Relaxed structures from a DFT study of a Si dangling bond (backed by three Si) near the interface of HfSiO4 on Si(001)

They can include metastable forms and reference structures, such as a clean host or a free molecule. Learned potentials proposed many of the starting structures, and made any amorphous part.

A reaction's end (ClH4Hf19O88Si123, net moment 1 μB), relaxed in r2SCAN:
235
Lattice="10.8885 0 0 0 10.8885 0 -1.2979 0.0441 32.6726" pbc="T T T"
O 9.246 1.45 0.139
O 1.205 3.956 0.061
O 3.595 6.833 0.064
Si 0.25 5.243 0.449
Si 4.828 5.79 0.429
Si 5.628 10.267 0.44
Si 8.103 2.521 0.627
Si 7.434 8.674 0.615
Si 10.349 0.368 0.685
Si 2.282 2.905 0.742
Si 2.553 7.942 0.721
Si 9.326 4.206 1.722
Si 6.479 1.261 1.758
Si 6.452 6.897 1.783
Si 3.842 9.552 1.845
Si 3.844 4.173 1.897
Si 9.189 9.592 1.876
Si 1.041 1.435 2.037
Si 1.103 6.746 2.053
Si 5.191 2.71 3.142
Si 7.888 5.515 3.078
Si 2.467 0.021 3.221
Si 10.559 8.197 3.212
Si 7.854 0.051 3.27
Si 10.578 2.872 3.279
Si 5.125 8.176 3.27
Si 2.505 5.452 3.377
Si 6.561 4.115 4.487
Si 3.804 1.412 4.566
Si 9.221 1.453 4.59
Si 9.189 6.845 4.555
Si 1.078 9.552 4.559
Si 6.497 9.56 4.61
Si 1.077 4.128 4.675
Si 3.819 6.856 4.685
Si 5.143 0.053 5.949
Si 10.61 0.062 5.904
Si 7.874 2.799 5.943
Si 5.215 5.459 5.928
Si 10.573 5.518 5.949
Si 2.441 2.738 5.97
Si 2.421 8.225 5.975
Si 7.861 8.198 5.952
Si 1.069 1.387 7.323
Si 6.512 1.425 7.29
Si 3.818 4.127 7.284
Si 9.235 4.146 7.321
Si 6.525 6.832 7.332
Si 1.048 6.867 7.309
Si 3.784 9.591 7.33
Si 9.245 9.585 7.267
Si 7.878 0.05 8.628
Si 2.439 5.497 8.625
Si 2.426 0.048 8.701
Si -0.291 2.771 8.671
Si 5.166 2.783 8.654
Si 7.886 5.492 8.702
Si -0.3 8.237 8.653
Si 5.149 8.21 8.675
Si 3.813 1.438 10.013
Si 9.208 1.406 10.013
Si 1.099 4.145 10.005
Si 6.505 4.13 10.048
Si 3.766 6.849 10.025
Si 9.242 6.886 10.03
Si 1.054 9.562 10.042
Si 6.534 9.584 10.018
Si -0.261 5.523 11.347
Si -0.324 0.041 11.363
Si 5.175 0.08 11.36
Si 7.845 2.744 11.402
Si 2.48 2.811 11.373
Si 5.136 5.505 11.389
Si 2.414 8.201 11.408
Si 7.877 8.225 11.407
Si 1.089 1.413 12.627
Si 9.248 4.153 12.649
Si 3.812 9.608 12.688
Si 6.477 1.403 12.821
Si 3.825 4.153 12.804
Si 1.058 6.841 12.796
Si 6.483 6.867 12.752
Si 9.225 9.594 12.784
Si -0.242 2.792 13.93
Si 2.427 0.076 13.999
Si 7.853 5.443 14.028
Si -0.322 8.21 14.145
Si 5.151 8.299 14.106
Si 7.841 0.03 14.175
Si 5.138 2.781 14.229
Si 2.447 5.497 14.165
Si 9.288 1.493 15.294
Si 1.059 4.066 15.414
Si 9.096 6.864 15.415
Si 1.128 9.607 15.401
Si 3.652 1.413 15.503
Si 3.781 6.947 15.488
Si 6.598 4.109 15.559
Si 6.5 9.57 15.631
Si 5.661 6.046 16.457
Si -0.161 0.232 16.602
Si -0.491 5.338 16.565
Si 8.35 3.004 16.82
Si 7.358 7.688 16.838
Si 2.7 8.567 16.831
Si 4.877 10.816 16.816
Si 2.003 2.466 16.898
O 9.394 4.216 17.22
O 0.873 1.304 17.375
O 3.843 9.649 17.503
H 9.949 10.37 17.616
O 0.318 6.208 17.666
O 5.348 0.821 18.114
O 8.223 2.097 18.142
O 2.063 8.217 18.297
O 2.391 2.962 18.387
H 5.975 5.638 18.359
O 7.645 7.758 18.441
Cl 6.881 4.962 19.116
Hf 0.559 7.159 19.331
O 3.141 0.601 19.619
Si 4.771 0.971 19.614
O 9.886 8.51 19.8
O -0.321 0.394 19.856
Hf 3.179 9.383 19.935
Hf 8.856 1.671 19.984
Hf 1.52 2.046 19.984
O 9.798 5.834 20.009
O -0.091 3.226 20.139
O 4.127 7.688 20.096
O 7.514 0.343 20.296
O 5.063 2.414 20.256
O 4.233 5.005 20.266
Hf 8.172 7.201 20.302
O 1.894 6.245 20.375
O 1.247 9.166 20.373
Si -0.258 9.786 20.54
O 5.195 10.504 20.468
O 8.386 3.557 20.598
Si 9.771 4.351 20.763
Si 3.468 6.345 20.77
Si 4.207 3.583 21.036
O 2.675 3.107 21.129
O 7.564 8.919 21.235
Si 6.62 10.312 21.429
O 7.004 6.226 21.735
O 1.376 0.898 21.898
O 9.339 1.602 22.131
O 3.166 9.731 22.07
O -0.65 9.856 22.101
O -0.828 4.715 22.32
O 3.611 6.556 22.345
O 9.27 7.303 22.314
O 4.889 3.86 22.514
O 6.919 0.515 22.647
O 5.731 9.209 22.608
Si 2.66 0.265 22.734
O 3.831 1.321 22.932
Si 8.011 1.621 23.135
Si 9.676 6.014 23.225
Hf 7.342 7.963 23.171
Hf -0.189 0.353 23.337
O 7.312 3.055 23.388
Hf 6.552 5.011 23.368
Hf 4.145 8.163 23.366
O 5.738 6.947 23.95
O 8.274 5.828 24.061
O 2.093 7.987 24.053
O 1.851 10.878 24.124
Hf 4.576 2.65 24.209
O 0.034 6.218 24.208
O 8.893 0.951 24.369
O 7.874 9.084 24.652
Si 1.349 6.811 24.906
O 5.669 1.265 25.03
O -0.228 9.992 24.986
O 5.614 4.357 25.187
O 2.441 5.642 25.211
O 3.987 9.211 25.188
O 3.013 3.09 25.337
Hf 1.753 9.419 25.753
Hf 8.855 10.274 25.805
Si 2.528 4.369 26.209
O 0.988 7.659 26.238
Si 5.915 1.075 26.594
Si 4.539 9.26 26.714
O 7.449 0.645 26.922
O 1.067 4.264 26.932
O -1.055 1.161 26.952
O 5.669 8.162 27.087
O 5.059 10.722 27.121
Hf 5.71 4.407 27.228
O 1.214 10.621 27.244
O 5.648 2.477 27.314
O 8.975 9.136 27.419
O 3.586 4.594 27.451
O 3.168 9.083 27.542
O 7.627 4.721 27.739
Si 0.208 0.771 27.825
O 1.128 2.013 28.403
Si 5.802 7.642 28.644
Hf 8.407 1.09 28.677
O 5.182 6.139 28.653
Hf 0.6 4.094 28.779
O 9.57 3.209 28.883
Si 8.47 8.879 28.922
Si 8.65 4.603 28.987
O 7.382 7.666 29.034
O 3.534 0.845 29.069
O -0.919 5.613 29.06
O -0.593 0.3 29.19
O 5.254 3.803 29.54
O 7.839 10.261 29.471
Si 2.306 1.695 29.585
O 1.624 5.718 29.637
O 4.905 8.559 29.608
Hf 3.677 5.042 29.7
Hf 3.349 9.775 29.667
O 7.18 2.071 29.791
O -1.085 8.509 29.834
O 2.406 3.308 29.898
O 1.615 8.775 29.933
O 7.727 4.552 30.33
Si 6.552 3.399 30.427
Hf 0.185 7.022 30.396
O 1.571 0.676 30.62
Hf 0.193 10.105 30.747
O 3.979 5.393 31.588
O 3.849 10.274 31.564
O -0.951 6.114 31.718
H 6.563 8.317 31.919
O 6.108 3.202 31.96
O -1.047 10.805 32.045
O 0.399 8.436 32.063
H 1.692 2.244 32.327

A reaction's end (ClH4Hf19O88Si123, net moment 1 μB), relaxed in r2SCAN:
235
Lattice="10.8885 0 0 0 10.8885 0 -1.2979 0.0441 32.6726" pbc="T T T"
O 9.242 1.452 0.148
O 1.193 3.955 0.069
O 3.591 6.834 0.068
Si 0.244 5.249 0.442
Si 4.825 5.79 0.419
Si 5.62 10.269 0.435
Si 8.099 2.525 0.625
Si 7.428 8.678 0.614
Si 10.348 0.367 0.682
Si 2.275 2.907 0.742
Si 2.548 7.944 0.718
Si 9.318 4.213 1.719
Si 6.469 1.267 1.753
Si 6.442 6.902 1.78
Si 3.833 9.557 1.843
Si 3.837 4.179 1.893
Si 9.18 9.597 1.875
Si 1.033 1.439 2.038
Si 1.094 6.753 2.05
Si 5.18 2.715 3.139
Si 7.877 5.52 3.076
Si 2.457 0.024 3.221
Si 10.548 8.201 3.212
Si 7.843 0.057 3.266
Si 10.567 2.878 3.275
Si 5.114 8.181 3.266
Si 2.494 5.457 3.373
Si 6.546 4.124 4.485
Si 3.791 1.42 4.564
Si 9.205 1.462 4.585
Si 9.174 6.853 4.553
Si 1.063 9.56 4.558
Si 6.483 9.568 4.604
Si 1.064 4.136 4.67
Si 3.805 6.865 4.68
Si 5.129 0.061 5.947
Si 10.592 0.071 5.903
Si 7.859 2.807 5.941
Si 5.197 5.469 5.929
Si 10.558 5.525 5.947
Si 2.425 2.747 5.969
Si 2.405 8.233 5.974
Si 7.844 8.208 5.951
Si 1.048 1.4 7.32
Si 6.493 1.436 7.286
Si 3.796 4.14 7.283
Si 9.217 4.155 7.318
Si 6.504 6.846 7.329
Si 1.03 6.878 7.306
Si 3.765 9.602 7.325
Si 9.223 9.598 7.265
Si 7.857 0.064 8.633
Si 2.414 5.508 8.633
Si 2.405 0.061 8.699
Si -0.311 2.782 8.677
Si 5.145 2.796 8.652
Si 7.866 5.504 8.7
Si -0.321 8.248 8.65
Si 5.125 8.224 8.681
Si 9.183 1.422 10.019
Si 3.786 1.456 10.006
Si 6.484 4.144 10.041
Si 1.069 4.16 10.015
Si 3.739 6.865 10.028
Si 9.221 6.898 10.023
Si 1.03 9.576 10.033
Si 6.507 9.603 10.02
Si -0.348 0.049 11.37
Si 5.145 0.107 11.366
Si 2.459 2.826 11.385
Si 7.819 2.764 11.415
Si -0.298 5.537 11.368
Si 5.115 5.517 11.391
Si 2.377 8.218 11.415
Si 7.856 8.236 11.405
Si 1.059 1.428 12.628
Si 9.198 4.183 12.677
Si 6.458 6.888 12.743
Si 3.777 9.631 12.675
Si 6.442 1.434 12.827
Si 3.806 4.172 12.807
Si 1.02 6.859 12.807
Si 9.198 9.598 12.782
Si -0.272 2.813 13.949
Si 2.393 0.086 14.018
Si 7.797 5.468 14.084
Si 5.119 8.325 14.083
Si 7.808 0.041 14.164
Si 2.452 5.546 14.169
Si -0.374 8.21 14.18
Si 5.125 2.825 14.265
Si 9.249 1.493 15.279
Si 1.061 4.102 15.386
Si 1.099 9.599 15.407
Si 3.627 1.441 15.493
Si 3.844 6.948 15.473
Si 9.013 6.896 15.474
Si 6.544 4.172 15.645
Si 6.469 9.576 15.598
Si -0.199 0.235 16.595
Si -0.502 5.358 16.567
Si 8.331 3.009 16.839
Si 5.556 5.991 16.807
Si 2.708 8.551 16.819
Si 4.86 10.833 16.802
Si 1.969 2.485 16.898
Si 7.254 7.734 16.94
O 9.46 4.157 17.167
O 0.836 1.324 17.318
O 3.831 9.667 17.462
H 9.914 10.39 17.622
O 0.317 6.225 17.65
H 4.684 5.625 17.942
O 5.353 0.819 18.098
O 8.232 2.086 18.144
O 2.086 8.205 18.287
O 2.368 2.959 18.383
O 7.637 8.09 18.466
Cl 7.144 5.308 18.872
Hf 0.595 7.133 19.348
O 3.16 0.605 19.616
Si 4.794 0.966 19.608
O 9.922 8.484 19.789
O -0.296 0.377 19.856
Hf 8.873 1.67 19.994
Hf 1.546 2.058 20.025
O 9.869 5.828 20.03
Hf 3.203 9.383 19.954
O 4.175 7.703 20.073
O 5.103 2.406 20.242
O -0.075 3.213 20.152
Hf 8.169 7.178 20.225
O 7.528 0.343 20.297
O 4.34 5.009 20.265
O 1.976 6.214 20.327
O 1.272 9.14 20.379
Si -0.237 9.765 20.532
O 5.212 10.496 20.458
O 8.401 3.532 20.619
Si 3.545 6.343 20.74
Si 9.776 4.341 20.77
Si 4.27 3.588 21.024
O 2.728 3.13 21.117
O 7.582 8.905 21.226
Si 6.642 10.294 21.418
O 7.025 6.209 21.729
O 1.401 0.908 21.909
O 9.358 1.577 22.142
O 3.184 9.732 22.073
O -0.618 9.84 22.097
O -0.813 4.695 22.329
O 3.648 6.567 22.317
O 9.292 7.29 22.304
O 4.927 3.849 22.512
O 6.936 0.489 22.648
O 5.744 9.192 22.598
Si 2.683 0.263 22.743
O 3.854 1.319 22.934
Si 8.023 1.597 23.139
Hf 7.375 7.942 23.137
Si 9.698 6.007 23.217
Hf -0.175 0.337 23.336
Hf 6.587 5.007 23.345
O 7.314 3.024 23.405
Hf 4.181 8.147 23.372
O 5.764 6.93 23.944
O 8.3 5.815 24.06
O 2.119 7.978 24.053
O 1.868 10.871 24.128
Hf 4.621 2.642 24.203
O 0.059 6.21 24.201
O 8.905 0.925 24.374
O 7.898 9.053 24.639
Si 1.373 6.799 24.9
O 5.682 1.238 25.036
O -0.209 9.973 24.989
O 5.639 4.349 25.189
O 2.467 5.632 25.206
O 4.002 9.208 25.197
O 3.051 3.08 25.331
Hf 1.766 9.407 25.746
Hf 8.864 10.243 25.794
Si 2.555 4.356 26.199
O 1.012 7.645 26.236
Si 5.93 1.059 26.597
Si 4.552 9.256 26.721
O 7.461 0.614 26.921
O -1.045 1.152 26.949
O 1.092 4.249 26.921
O 5.686 8.164 27.099
O 5.062 10.72 27.141
Hf 5.731 4.399 27.213
O 1.231 10.608 27.248
O 5.687 2.467 27.317
O 8.985 9.116 27.42
O 3.605 4.581 27.45
O 3.184 9.069 27.555
O 7.642 4.725 27.737
Si 0.22 0.76 27.818
O 1.136 2.004 28.401
Hf 8.418 1.081 28.666
O 5.193 6.132 28.654
Si 5.812 7.636 28.652
Hf 0.614 4.088 28.765
O 9.584 3.209 28.875
Si 8.478 8.871 28.921
Si 8.664 4.601 28.983
O 7.391 7.658 29.048
O 3.535 0.835 29.08
O -0.904 5.613 29.058
O -0.584 0.291 29.185
O 5.265 3.793 29.544
O 7.851 10.255 29.47
Si 2.308 1.689 29.589
O 1.637 5.714 29.628
O 4.914 8.547 29.622
Hf 3.692 5.032 29.687
Hf 3.355 9.761 29.655
O 7.201 2.063 29.797
O -1.076 8.504 29.836
O 2.412 3.303 29.897
O 1.617 8.769 29.935
O 7.742 4.546 30.329
Si 6.568 3.393 30.422
Hf 0.196 7.017 30.383
O 1.566 0.681 30.631
Hf 0.196 10.104 30.744
O 3.979 5.393 31.584
O 3.844 10.268 31.563
O -0.946 6.117 31.715
H 6.559 8.32 31.92
O 6.115 3.204 31.957
O -1.048 10.803 32.047
O 0.398 8.437 32.063
H 1.686 2.246 32.329

A reaction's end (ClH4Hf19O88Si123, net moment 1 μB), relaxed in r2SCAN:
235
Lattice="10.8885 0 0 0 10.8885 0 -1.2979 0.0441 32.6726" pbc="T T T"
O 1.21 3.964 0.032
O 3.598 6.838 0.049
O 9.248 1.46 0.119
Si 0.251 5.244 0.439
Si 4.833 5.797 0.417
Si 5.637 10.273 0.426
Si 8.104 2.525 0.618
Si 7.443 8.683 0.593
Si 10.351 0.38 0.675
Si 2.284 2.912 0.717
Si 2.56 7.942 0.717
Si 6.483 1.264 1.745
Si 9.331 4.21 1.706
Si 6.46 6.908 1.761
Si 3.85 9.559 1.827
Si 3.847 4.178 1.875
Si 9.193 9.599 1.857
Si 1.046 1.448 2.019
Si 1.109 6.745 2.042
Si 5.195 2.717 3.118
Si 7.896 5.527 3.051
Si 2.474 0.031 3.195
Si 10.566 8.204 3.189
Si 7.86 0.055 3.253
Si 10.586 2.882 3.262
Si 5.135 8.184 3.251
Si 2.514 5.454 3.362
Si 6.567 4.127 4.45
Si 3.81 1.421 4.542
Si 9.196 6.855 4.529
Si 1.086 9.561 4.528
Si 9.227 1.461 4.566
Si 6.504 9.568 4.592
Si 1.083 4.135 4.659
Si 3.829 6.862 4.663
Si 5.149 0.064 5.924
Si 10.62 0.07 5.873
Si 2.449 2.744 5.948
Si 7.876 2.816 5.903
Si 5.229 5.464 5.899
Si 10.579 5.53 5.924
Si 2.428 8.237 5.942
Si 7.871 8.206 5.928
Si 9.258 9.595 7.236
Si 1.075 1.39 7.295
Si 6.519 1.448 7.251
Si 3.834 4.134 7.252
Si 9.232 4.158 7.286
Si 6.535 6.838 7.303
Si 1.057 6.883 7.276
Si 3.787 9.601 7.299
Si 7.892 0.078 8.574
Si -0.292 2.781 8.622
Si 5.171 2.789 8.631
Si 2.459 5.514 8.578
Si 5.156 8.219 8.634
Si -0.285 8.251 8.625
Si 2.429 0.053 8.677
Si 7.893 5.502 8.679
Si 1.108 4.158 9.929
Si 6.54 9.618 9.943
Si 3.813 1.441 9.99
Si 9.221 1.415 9.976
Si 6.506 4.142 10.024
Si 3.775 6.864 9.991
Si 9.257 6.902 9.996
Si 1.066 9.568 10.029
Si -0.314 0.057 11.341
Si 5.178 0.066 11.32
Si 2.456 2.825 11.314
Si -0.213 5.54 11.284
Si 7.887 8.285 11.327
Si 7.856 2.749 11.361
Si 5.131 5.52 11.362
Si 2.434 8.207 11.395
Si 1.103 1.424 12.608
Si 9.308 4.155 12.554
Si 3.773 4.17 12.75
Si 6.49 6.944 12.652
Si 3.839 9.599 12.692
Si 6.481 1.389 12.76
Si 1.087 6.835 12.779
Si 9.229 9.609 12.752
Si 7.955 5.558 13.815
Si -0.238 2.801 13.907
Si 2.461 0.097 13.985
Si 7.828 0.029 14.149
Si 5.088 2.76 14.1
Si -0.29 8.228 14.095
Si 5.169 8.279 14.126
Si 2.452 5.5 14.202
Si 6.513 4.309 15.077
Si 9.268 1.504 15.245
Si 9.128 6.881 15.346
Si 1.033 4.053 15.432
Si 1.148 9.617 15.361
Si 3.679 1.439 15.507
Si 3.833 6.911 15.563
Si 6.521 9.568 15.645
Si 5.771 5.964 16.49
Si -0.174 0.221 16.564
Si -0.559 5.317 16.551
Si 7.408 7.66 16.806
Si 2.705 8.576 16.828
Si 4.89 10.825 16.83
Si 1.993 2.451 16.908
Si 8.479 2.826 17.004
H 7.017 2.987 17.153
O 9.22 4.286 17.191
O 0.909 1.243 17.316
O 3.842 9.664 17.511
O 0.254 6.199 17.649
H 9.986 10.304 17.574
O 5.34 0.827 18.142
O 8.991 1.848 18.173
Cl 5.816 5.089 18.345
O 2.043 8.241 18.295
O 2.325 2.944 18.416
O 7.693 7.622 18.422
Hf 0.542 7.151 19.305
O 3.12 0.602 19.647
Si 4.747 0.977 19.638
O 9.904 8.537 19.823
O -0.227 0.38 19.945
Hf 1.482 2.038 20.029
O 9.76 5.848 19.989
Hf 3.174 9.381 19.951
Hf 8.915 1.638 20.107
O -0.103 3.242 20.23
O 4.077 7.677 20.181
O 7.492 0.357 20.297
O 5.037 2.413 20.297
O 1.852 6.203 20.347
Hf 8.195 7.258 20.323
O 8.32 3.559 20.445
O 4.195 4.994 20.424
O 1.273 9.1 20.447
O 5.177 10.508 20.489
Si -0.208 9.768 20.607
Si 9.686 4.362 20.727
Si 3.396 6.331 20.837
Si 4.172 3.547 21.115
O 2.647 3.069 21.194
O 7.56 8.948 21.252
Si 6.607 10.336 21.446
O 7.025 6.178 21.642
O 1.369 0.901 21.98
O 3.162 9.747 22.11
O 9.37 1.627 22.21
O -0.639 9.852 22.157
O 9.907 4.716 22.302
O 9.257 7.336 22.319
O 3.473 6.563 22.411
O 4.88 3.822 22.58
O 5.726 9.227 22.623
O 6.929 0.539 22.66
Si 2.658 0.269 22.797
O 3.833 1.318 22.998
Si 8.015 1.631 23.188
Si 9.633 6.029 23.215
Hf 7.327 7.972 23.184
Hf 6.544 5.007 23.336
Hf -0.18 0.348 23.401
O 7.352 3.085 23.4
Hf 4.108 8.179 23.355
O 5.711 6.925 23.876
O 8.226 5.901 24.059
O 2.055 8.004 24.086
O 0.019 6.193 24.171
O 1.853 10.867 24.192
Hf 4.571 2.649 24.276
O 8.878 0.944 24.419
O 7.843 9.085 24.666
Si 1.316 6.799 24.903
O 5.717 1.267 25.036
O -0.243 9.978 25.036
O 5.622 4.366 25.192
O 2.41 5.632 25.207
O 3.991 9.177 25.187
O 2.993 3.082 25.381
Hf 1.738 9.385 25.795
Hf 8.834 10.261 25.836
Si 2.508 4.378 26.225
O 0.944 7.625 26.249
Si 5.912 1.072 26.607
Si 4.541 9.244 26.709
O 7.437 0.638 26.965
O -1.064 1.142 26.972
O 1.05 4.271 26.952
O 5.683 8.163 27.097
O 5.039 10.717 27.101
Hf 5.704 4.412 27.233
O 5.612 2.479 27.305
O 1.198 10.582 27.3
O 8.953 9.123 27.444
O 3.576 4.619 27.454
O 3.167 9.06 27.535
O 7.621 4.712 27.742
Si 0.199 0.757 27.847
O 1.123 2.008 28.4
Hf 8.402 1.089 28.708
O 5.18 6.141 28.656
Si 5.8 7.644 28.656
Hf 0.588 4.087 28.797
O 9.558 3.202 28.899
O 3.541 0.847 29.049
Si 8.641 4.6 28.994
Si 8.46 8.876 28.951
O -0.927 5.608 29.065
O 7.376 7.661 29.065
O -0.602 0.309 29.219
O 5.243 3.805 29.534
O 7.834 10.259 29.502
Si 2.313 1.693 29.572
O 1.616 5.711 29.645
O 4.897 8.564 29.607
Hf 3.668 5.047 29.695
Hf 3.342 9.782 29.664
O 7.158 2.074 29.795
O -1.084 8.512 29.847
O 2.406 3.304 29.893
O 1.619 8.764 29.936
O 7.714 4.554 30.334
Si 6.536 3.406 30.428
Hf 0.184 7.022 30.399
O 1.591 0.66 30.604
Hf 0.201 10.101 30.754
O 3.857 10.284 31.55
O 3.985 5.399 31.578
O -0.965 6.123 31.714
H 6.573 8.329 31.897
O 6.093 3.21 31.961
O -1.036 10.814 32.044
O 0.395 8.435 32.066
H 1.692 2.248 32.304

A reaction's end (ClH4Hf19O88Si123, net moment 1 μB), relaxed in r2SCAN:
235
Lattice="10.8885 0 0 0 10.8885 0 -1.2979 0.0441 32.6726" pbc="T T T"
O 1.235 3.958 0.048
O 9.263 1.451 0.134
O 3.618 6.839 0.072
Si 4.846 5.791 0.433
Si 5.645 10.261 0.429
Si 0.268 5.233 0.452
Si 8.117 2.516 0.63
Si 7.457 8.67 0.602
Si 10.363 0.367 0.687
Si 2.308 2.903 0.732
Si 2.566 7.941 0.715
Si 9.352 4.194 1.722
Si 6.502 1.248 1.758
Si 6.482 6.892 1.775
Si 3.865 9.545 1.838
Si 3.87 4.166 1.894
Si 9.21 9.584 1.871
Si 1.069 1.432 2.028
Si 1.129 6.736 2.052
Si 5.221 2.703 3.137
Si 7.921 5.511 3.071
Si 2.498 0.018 3.212
Si 10.588 8.191 3.205
Si 7.882 0.04 3.269
Si 10.61 2.863 3.276
Si 5.155 8.169 3.262
Si 2.536 5.444 3.375
Si 6.6 4.103 4.476
Si 9.226 6.835 4.549
Si 1.116 9.541 4.549
Si 3.84 1.402 4.561
Si 9.259 1.439 4.585
Si 6.531 9.547 4.607
Si 1.113 4.116 4.672
Si 3.86 6.843 4.68
Si 5.182 0.043 5.944
Si 10.653 0.049 5.896
Si 7.916 2.789 5.933
Si 5.261 5.444 5.919
Si 10.613 5.509 5.944
Si 7.901 8.186 5.946
Si 2.482 2.726 5.966
Si 2.463 8.216 5.965
Si 1.116 1.369 7.317
Si 6.56 1.412 7.28
Si 3.871 4.108 7.274
Si 9.28 4.131 7.313
Si 6.574 6.813 7.324
Si 1.097 6.853 7.301
Si 3.829 9.576 7.324
Si 9.294 9.568 7.258
Si 7.931 0.036 8.613
Si 2.499 5.484 8.607
Si -0.246 8.223 8.646
Si 2.474 0.032 8.698
Si -0.241 2.756 8.658
Si 5.217 2.764 8.65
Si 7.937 5.476 8.699
Si 5.2 8.192 8.663
Si 3.872 1.41 10.013
Si 9.265 1.385 10
Si 1.169 4.123 9.978
Si 6.557 4.112 10.044
Si 3.822 6.833 10.016
Si 9.306 6.866 10.023
Si 1.109 9.542 10.042
Si 6.593 9.563 9.997
Si -0.169 5.506 11.32
Si -0.267 0.027 11.36
Si 5.236 0.039 11.353
Si 7.903 2.72 11.387
Si 2.538 2.791 11.361
Si 5.188 5.49 11.385
Si 2.476 8.182 11.407
Si 7.941 8.217 11.39
Si 1.161 1.387 12.623
Si 9.348 4.122 12.594
Si 6.55 6.86 12.727
Si 3.881 9.57 12.703
Si 6.537 1.364 12.8
Si 3.871 4.135 12.797
Si 1.137 6.814 12.798
Si 9.287 9.577 12.78
Si -0.171 2.77 13.917
Si 7.977 5.44 13.931
Si 2.503 0.057 14.006
Si -0.241 8.196 14.128
Si 5.218 8.262 14.13
Si 5.191 2.743 14.185
Si 2.52 5.478 14.196
Si 7.899 10.896 14.177
Si 9.372 1.46 15.28
Si 1.099 4.049 15.423
Si 6.731 4.073 15.382
Si 9.172 6.85 15.377
Si 1.219 9.566 15.402
Si 3.711 1.409 15.517
Si 3.897 6.882 15.552
Si 6.554 9.56 15.649
Si 5.826 5.913 16.464
Si -0.086 0.19 16.592
Si -0.459 5.324 16.572
Si 8.395 2.987 16.762
Si 7.432 7.656 16.807
Si 4.92 10.813 16.849
Si 2.038 2.458 16.913
Si 2.781 8.522 16.86
O 9.384 4.231 17.222
O 0.927 1.271 17.376
O 3.895 9.635 17.531
H 10.014 10.326 17.599
O 0.341 6.203 17.673
O 5.327 0.851 18.146
O 8.188 2.082 18.074
Cl 5.66 5.023 18.33
O 2.117 8.188 18.319
O 2.359 2.983 18.41
O 7.67 7.697 18.416
Hf 0.535 7.198 19.324
H 7.202 5.608 19.432
O 3.09 0.626 19.624
Si 4.715 1.006 19.633
O -0.379 0.453 19.838
O 9.863 8.559 19.774
Hf 8.774 1.73 19.951
Hf 1.439 2.056 19.98
O 9.78 5.885 19.986
Hf 3.164 9.405 19.963
O -0.177 3.248 20.121
O 7.438 0.398 20.293
O 4.984 2.443 20.3
Hf 8.165 7.25 20.323
O 4.063 7.703 20.267
O 1.215 9.24 20.326
O 4.124 5.018 20.436
O 8.275 3.641 20.457
O 1.804 6.296 20.454
Si -0.295 9.843 20.514
O 5.134 10.53 20.485
Si 9.675 4.391 20.707
Si 3.364 6.361 20.903
Si 4.106 3.567 21.124
O 2.575 3.094 21.17
O 7.515 8.969 21.238
Si 6.567 10.353 21.439
O 6.957 6.233 21.715
O 1.315 0.913 21.9
O 9.277 1.651 22.102
O 3.106 9.764 22.092
O -0.695 9.893 22.075
O 9.928 4.729 22.281
O 9.222 7.338 22.315
O 3.483 6.541 22.48
O 4.818 3.845 22.584
O 5.682 9.245 22.62
Si 2.599 0.299 22.75
O 6.865 0.559 22.652
O 3.769 1.352 22.964
Si 7.966 1.664 23.122
Si 9.611 6.029 23.208
Hf 7.288 7.995 23.175
Hf -0.246 0.381 23.326
O 7.285 3.104 23.375
Hf 6.497 5.036 23.36
Hf 4.086 8.2 23.372
O 5.688 6.975 23.937
O 8.213 5.873 24.06
O 2.02 8.028 24.068
O 1.785 10.913 24.137
O -0.005 6.207 24.168
Hf 4.518 2.661 24.268
O 8.848 0.99 24.355
O 7.816 9.12 24.653
Si 1.281 6.83 24.899
O 5.633 1.264 25.043
O -0.289 10.018 24.976
O 5.576 4.372 25.204
O 2.38 5.676 25.235
O 3.936 9.227 25.188
O 2.948 3.115 25.375
Hf 1.688 9.431 25.75
Hf 8.803 10.313 25.801
Si 2.475 4.406 26.234
O 0.894 7.679 26.227
Si 5.868 1.081 26.609
Si 4.493 9.257 26.713
O 7.41 0.683 26.94
O 9.797 1.184 26.959
O 1.018 4.295 26.962
O 5.617 8.148 27.074
O 5.037 10.708 27.131
Hf 5.673 4.415 27.239
O 1.173 10.634 27.247
O 5.564 2.484 27.314
O 8.939 9.177 27.416
O 3.545 4.628 27.466
O 3.122 9.087 27.541
O 7.595 4.708 27.745
Si 0.173 0.79 27.828
O 1.102 2.027 28.405
Si 5.775 7.648 28.635
Hf 8.379 1.102 28.691
O 5.167 6.14 28.666
Hf 0.566 4.099 28.806
O 9.538 3.212 28.907
Si 8.443 8.897 28.918
Si 8.617 4.605 28.995
O 7.358 7.681 29.013
O 3.516 0.857 29.054
O -0.954 5.618 29.068
O -0.619 0.316 29.198
O 7.813 10.272 29.486
Si 2.289 1.704 29.577
O 5.219 3.804 29.554
O 4.881 8.569 29.596
Hf 3.651 5.051 29.707
O 1.595 5.723 29.658
Hf 3.329 9.789 29.662
O 7.144 2.082 29.794
O -1.108 8.518 29.826
O 2.383 3.313 29.905
O 1.6 8.778 29.928
O 7.692 4.564 30.338
Si 6.521 3.409 30.438
Hf 0.156 7.027 30.395
O 1.564 0.669 30.607
Hf 0.182 10.104 30.734
O 3.984 5.394 31.59
O 3.853 10.284 31.556
O -0.964 6.112 31.725
H 6.59 8.311 31.908
O 6.1 3.203 31.977
O -1.04 10.798 32.048
O 0.4 8.429 32.06
H 1.72 2.241 32.32
